According to RPBE on r2SCAN geometries, Rh impurity in Nb in Im-3m, #229 (remark: the same calculation in r2SCAN missed its lab check) has an equilibrium activation enthalpy of interstitial diffusion, with its most stable site as the zero of energy of 3.37 eV.
According to transition-state theory with Eckart tunneling on ωB97M-V//ωB97X-D3(BJ), the gas-phase ligand exchange Ti(N(CH3)2)3Cp + Al(CH3)3 → Ti(N(CH3)2)2(CH3)Cp + Al(N(CH3)2)(CH3)2 (remark: not checked against measurements; overstated, as the saddle lies below the reactants) has a log10(k_∞/cm³ molecule⁻¹ s⁻¹) at 100 °C of -18.2, a log10(k_∞/cm³ molecule⁻¹ s⁻¹) at 200 °C of -18.1, a log10(k_∞/cm³ molecule⁻¹ s⁻¹) at 300 °C of -18.0 and a log10(k_∞/cm³ molecule⁻¹ s⁻¹) at 400 °C of -17.8.